SiHBr3* → SiBr3* + H* on the Mo/Si-terminated (110) surface of tetragonal MoSi2 by RPBE//rev-vdW-DF2 (remark: it probably has a faster way to split; the saddle is mainly another motion than the bond's breaking) -> activation barrier relative to the adsorbed reactant 0.08 eV, E_TS − E(gas-phase reactant) -0.84 eV
ethyl-to-ethylene step CpRu(CO)2Et* → CpRu(CO)2(C2H4)* + H* on Ru(0001) with a precoverage of 7.5 NH per square nanometre, 1.59 nm² cell by optB88-vdW//rev-vdW-DF2 (remark: the same calculation in rev-vdW-DF2 missed its lab check on clean surfaces' barriers; the layer has a lower arrangement that the search missed) -> activation barrier relative to the adsorbed reactant 1.22 eV
the reaction C2H4* → 2 CH2* on Al-terminated NiAl(100) by rev-vdW-DF2 (remark: this method missed its lab check) -> activation barrier relative to the adsorbed reactant 1.61 eV, E_TS − E(gas-phase reactant) -0.19 eV
bond-breaking step H2O* → OH* + H* on chlorine-precovered iridium (111), 7.8 Cl nm⁻², 1.03 nm² cell by r²SCAN+rVV10//rev-vdW-DF2 (remark: the same calculation in rev-vdW-DF2 missed its lab check on clean surfaces' barriers; the layer rearranges into a higher form than its reference, and a lower one may exist; the search may have missed a lower arrangement of the layer) -> activation barrier relative to the adsorbed reactant 1.66 eV, E_a,rev (from separately adsorbed products) 0.36 eV, E_TS − E(gas-phase reactant) 0.61 eV, change in transition-state energy from the clean surface, with both energies relative to the gas 0.45 eV
the reaction CH2N* → HCN* + H* on Al/Cu-terminated θ-CuAl2(101) by RPBE//rev-vdW-DF2 -> activation barrier relative to the adsorbed reactant 1.04 eV
reaction NiCp(NO)* → Ni(NO)* + (Cp)* on Ni-terminated δ-Ni2Si(100) (axes b < a < c) precovered with 7.6 H per nm², 1.05 nm² cell by RPBE//rev-vdW-DF2 (remark: the layer rearranges into a higher form than its reference, and a lower one may exist; the barrier may be too high, as the path starts above the reactants' lowest state) -> activation barrier relative to the adsorbed reactant 1.89 eV
the reaction Mo(CH2CHCHCH2)3* → Mo(CH2CHCHCH2)2(CH2CHCHCH)* + H* on Mo(110) precovered with 1.7 CH2CHCHCH2 per nm², 1.75 nm² cell by optB88-vdW//rev-vdW-DF2 (remark: the same calculation in rev-vdW-DF2 missed its lab check on clean surfaces' barriers) -> activation barrier relative to the adsorbed reactant 0.20 eV
the reaction HCOOH* → HCOO* + H* on Rh(211) precovered with 1.7 (MeCp) per nm², 1.78 nm² cell by rev-vdW-DF2 (remark: this method missed its lab check on clean surfaces' barriers; the layer has a lower arrangement that the search missed) -> activation barrier relative to the adsorbed reactant 0.24 eV, E_a,rev (from separately adsorbed products) 1.23 eV
surface reaction SiCl2_ad → SiCl_ad + Cl_ad on Si-terminated Mo3Si(110) in the presence of 11.8 coadsorbed O per nm², 1.35 nm² cell by r²SCAN+rVV10//rev-vdW-DF2 (remark: the same calculation in rev-vdW-DF2 missed its lab check on clean surfaces' barriers; the surface itself rearranges; the layer rearranges into a higher form than its reference, and a lower one may exist; the layer has a lower arrangement that the search missed; the saddle has no imaginary mode on a rigid slab) -> activation barrier relative to the adsorbed reactant 0.56 eV
reaction Hf(N(CH3)2)4(NH2)* → Hf(N(CH3)2)4(NH)* + H* on Hf/N-terminated HfN(100) by optB88-vdW//rev-vdW-DF2 (remark: the same calculation in rev-vdW-DF2 missed its lab check) -> activation barrier relative to the adsorbed reactant 1.18 eV
Ta(NH3)F5* decomposition to TaF5* and NH3* over the N-terminated (10-11) facet of epsilon-TaN by optB88-vdW//rev-vdW-DF2 (remark: the same calculation in rev-vdW-DF2 missed its lab check) -> activation barrier relative to the adsorbed reactant 0.86 eV
reaction Zr(CH3)2Cp2* → Zr(CH3)2(Cp)* + (Cp)* on Si-terminated ZrSi2(021) (axes c < a < b) by r²SCAN+rVV10//rev-vdW-DF2 (remark: the same calculation in rev-vdW-DF2 missed its lab check; the path may rise further; only an estimate, as no saddle converged) -> activation barrier relative to the adsorbed reactant 2.26 eV, E_TS − E(gas-phase reactant) 0.85 eV
elementary step SiH3Cl* → SiH2Cl* + H* on the Si termination of tetragonal WSi2(112) at 8.0 nm⁻² Cl precoverage, 1.24 nm² cell by RPBE//rev-vdW-DF2 (remark: the surface itself rearranges; the layer has a lower arrangement that the search missed; the layer rearranges into a higher form than its reference, and a lower one may exist; may include a further rebuilding of the surface; the reactant is unbound in this method, so this means little) -> activation barrier relative to the adsorbed reactant 1.85 eV
dissociation of Mo(NH)I* into MoI* and NH* on Mo/N-terminated β-Mo2N(001) by r²SCAN+rVV10//rev-vdW-DF2 (remark: the same calculation in rev-vdW-DF2 missed its lab check; the program warned about an electronic state; a lower path, on which other bonds change too, may exist) -> activation barrier relative to the adsorbed reactant 1.31 eV
reaction Sc(Me-amd)3* → Sc(CH3NC(CH3)NCH2)(Me-amd)2* + H* on Al/Sc-terminated Al3Sc(111) precovered with 6.9 H per nm², 2.03 nm² cell, Me-amd: N,N'-dimethylacetamidinate by RPBE//rev-vdW-DF2 (remark: the layer rearranges into a higher form than its reference, and a lower one may exist; the search may have missed a lower arrangement of the layer; the reactant is unbound in this method, so this means little) -> activation barrier relative to the adsorbed reactant 1.28 eV
reaction Ru(dmbd)(CO)3* → Ru(CO)3* + dmbd* on Al-terminated RuAl(100) precovered with 16.1 H per nm², 1.61 nm² cell, dmbd: 2,3-dimethylbutadiene by optB88-vdW//rev-vdW-DF2 (remark: the same calculation in rev-vdW-DF2 missed its lab check on clean surfaces' barriers; DFT didn't follow the whole path) -> activation barrier relative to the adsorbed reactant 0.27 eV, E_TS − E(gas-phase reactant) -2.21 eV
CH3C(N)NCH2O(a) → CH3C(N)NCH2(a) + O(a) on the Cu(111) facet by rev-vdW-DF2 (remark: this method missed its lab check) -> activation barrier relative to the adsorbed reactant 0.65 eV
cyclo[CH(SiI2)CHCHCHCH]* → cyclo[CH(SiI)CHCHCHCH]* + I* step on NiSi(010) (mixed Ni/Si termination, axes b < a < c) by RPBE//rev-vdW-DF2 (remark: a bond is so stretched that an adsorbate may be little more than its pieces) -> activation barrier relative to the adsorbed reactant 0.07 eV
hydrogen transfer from adsorbed BH2OCH(CH2N(CH3)2)(CH3) to the Ni(111) surface leaving adsorbed BHOCH(CH2N(CH3)2)(CH3) by optB88-vdW//rev-vdW-DF2 (remark: the same calculation in rev-vdW-DF2 missed its lab check; a lower, chelated state may have been missed) -> activation barrier relative to the adsorbed reactant 0.03 eV
the reaction Al(CH3)3* → Al(CH3)2* + CH3* on Al-terminated Al3Ti(110) precovered with 17.1 Al per nm², 1.4 nm² cell by RPBE//rev-vdW-DF2 (remark: the surface itself rearranges; the reactant is unbound in this method, so this means little) -> activation barrier relative to the adsorbed reactant 0.15 eV
the reaction Co(CO)4* → Co(CO)3* + CO* on Al/Co-terminated CoAl(110) precovered with 4.4 H per nm², 0.91 nm² cell by optB88-vdW//rev-vdW-DF2 (remark: the same calculation in rev-vdW-DF2 missed its lab check on clean surfaces' barriers; it may split as it lands) -> activation barrier relative to the adsorbed reactant 0.05 eV
the reaction Ti(CH3)2Cp2* → Ti(CH2)(CH3)Cp2* + H* on Si/Ti-terminated Ti5Si3(0001) by RPBE//rev-vdW-DF2 (remark: the program warned about an electronic state; only an estimate, as no saddle converged) -> activation barrier relative to the adsorbed reactant 1.22 eV, E_TS − E(gas-phase reactant) 1.08 eV
the reaction MoOI2* → MoI2* + O* on Si-terminated Mo5Si3(110) by rev-vdW-DF2 (remark: this method missed its lab check; the saddle has no imaginary mode on a rigid slab) -> activation barrier relative to the adsorbed reactant 0.36 eV
Co(CO)3(NO)(a) → Co(CO)3(a) + NO(a) on Si-terminated CoSi2(111) with 3.6 adsorbed CO per nm², 1.12 nm² cell by rev-vdW-DF2 (remark: this method missed its lab check on clean surfaces' barriers; the path may rise further; only an estimate, as no saddle converged) -> activation barrier relative to the adsorbed reactant 0.99 eV